First-principles data

formula  space group  system  theory  remark  result  experiment
C$_6$H$_6$O$_4$  #4  at 1 GPa  HSE06+D3  -  computed band gap 4.69 eV  -
HfSTe  R-3m  at 6 GPa  r2SCAN+rVV10  -  computed band gap 0.00 eV  -
C$_{28}$H$_{20}$N$_2$O$_2$S$_2$  #14  at 1 GPa  HSE06+D3(BJ)  -  computed smallest direct gap 1.919 eV  -
intermetallic IrPt$_5$  #12  -  LDA  -  computed band gap 0.00 eV  -
Sn$_2$HfS$_4$Se$_2$  #164  -  HSE06+D3(BJ)  -  computed band gap 1.55 eV  -
hcp Gd  -  -  HSE03  -  density of states within about 0.2 eV of the Fermi level 0.593 states/eV per atom; spin polarisation near the Fermi level -4.06 %; largest spin moment on one atom 7.136 μB  ordered moment = 6.44 μB (single crystal, for Gd, local 4f moment by spin density integration, below saturation at unstated measurement temperature, excludes conduction electron polarization, polarized neutron diffraction)
antifluorite Rb$_2$O  -  -  AM05  -  Poisson's ratio (Hill average) 0.339; longitudinal speed of sound in a polycrystal 2.998 km/s; transverse speed of sound in a polycrystal 1.480 km/s; elastic Debye temperature 167.2 K  -
intermetallic Fe$_3$Ni$_5$  #123  at 3 GPa  SevenNet-l3i5 (machine-learned potential)  -  volume 11.1 Å³/atom  -
intermetallic Mg$_2$TlAl$_2$  #10  -  PBEsol  -  mean distance from the Tl site to its 12 nearest neighbours 3.174 Å  -
ScAuSn5  P4/mmm  on the lattice of ScAuIn5  HSE06  -  computed band gap 0.00 eV  -
SrYMg4Co2  Amm2  on the lattice of SrYMg4Pt2  PBEsol+DMFT  -  largest lasting moment of a d shell in the paramagnet 0.615 μB; largest instantaneous moment of a d shell 1.400 μB; mass enhancement of the quasiparticles 1.596  -
spinel Ni$_2$GeO$_4$  -  -  HSE06  -  volume 9.9 Å³/atom  -
intermetallic CoAu$_3$In$_3$Sn  #25  spins alternating (100) planes  r2SCAN  doubtful: it includes the strain energy of another functional's geometry  energy relative to the ferromagnetic start 99.81 meV per Co atom  -
uranium bismuth nitride U$_2$BiN$_2$  #139  -  WC  -  net moment 0.61 μB/atom  -
Fe2Co5  R-3m  on the lattice of Ru2Co5  PBEsol  -  density of states within about 0.2 eV of the Fermi level 1.155 states/eV per atom; spin polarisation near the Fermi level -68.62 %; largest spin moment on one atom 2.547 μB  -
intermetallic CuPdAu$_7$  #162  -  r2SCAN  -  volume 16.7 Å³/atom  -
platinum telluride Pt$_2$Te  #194  -  MS2  -  density of states within about 0.2 eV of the Fermi level 0.467 states/eV per atom  -
Mg$_2$Sb$_2$O$_7$  #12  -  HSE06  -  computed smallest direct gap 4.356 eV; hole mass (harmonic mean over directions) 4.252 m_e  -
Rh3GaC  Pm-3m  -  r2SCAN  -  longitudinal speed of sound in a polycrystal 5.881 km/s; transverse speed of sound in a polycrystal 2.846 km/s; elastic Debye temperature 405.7 K  -
manganese zirconium fluoride MnZrF$_6$  #148  -  CHGNet 0.3.0 (machine-learned potential)  -  shear modulus (Hill average) 11.14 GPa; Young's modulus (Hill average) 21.61 GPa; elastic constant C11 21.48 GPa; elastic constant C12 -11.33 GPa; elastic constant C13 5.69 GPa; elastic constant C33 33.65 GPa  -
Co2Ag2CuNi  C2/m  -  PET-OMat-S (machine-learned potential)  -  volume 13.4 Å³/atom  -
ordered GaTe$_{0.5}$S$_{0.5}$  #160  -  evGW0@r2SCAN  -  computed band gap 1.68 eV  -
Au3Sb  Pm-3m  -  r2SCAN  -  volume 19.4 Å³/atom  -
Nb$_2$HfSi$_2$C$_5$  #160  -  optPBE-vdW  -  energy of formation -0.02 eV/atom  -